Compound & Theory & Remark & Nearest-neighbour distance to Ru at the preferred adsorption site [Å] & Adatom height at the lowest-energy site, relative to the outermost atom of the clean surface [Å] & Bader charge q in the most favorable site [e] & Magnitude of the adatom's Hirshfeld magnetic moment (spin only) at the lowest-energy site [Bohr magnetons] \\
\hline
Ru self-adatom on Ru(0001) with 25 at.% Bi in the outermost layer & PBEsol & the clean slab's structure differs between functionals; the added element's arrangement is assumed & 2.36 & 0.67 & -0.17 & 0.00 \\